AlSb (space group F-43m), Pd on Al's site by HSE => nearest-neighbour Pd–Sb distance, charge state +1 2.59 angstrom, off-center distance of the Pd dopant, charge state +1 0.22 angstrom, nearest-neighbour Pd–Sb distance, charge state 0 2.60 angstrom, off-center distance of the Pd dopant, charge state 0 0.11 angstrom, nearest-neighbour Pd–Sb distance, charge state -1 2.58 angstrom, off-center distance of the Pd dopant, charge state -1 0.02 angstrom